| Crystal | Space group | System | Functional | Result |
|---|---|---|---|---|
| MoRu3Si2 | P4/mmm | Mn_Ru (13-fold site), 1/12 substitution | GAM | density of states within about 0.4 eV of the Fermi level 0.523 states/eV per atom |
| Ca2LaGa6 | P-31m | - | LDA | density of states within about 0.4 eV of the Fermi level 0.484 states/eV per atom |
| TiPt2Al4 | R-3m | (10-11) facet, 10.9-Å-thick slab | PBEsol | density of states within about 0.2 eV of the Fermi level 0.602 states/eV per atom; largest spin moment on one atom 0.000 μB; spin polarisation near the Fermi level 7.52 % |
| Mg12PdIn3 | P4/mmm | neutral B interstitial, 32-atom cell, from the pure elements | PBEsol | defect formation energy 1.31 eV |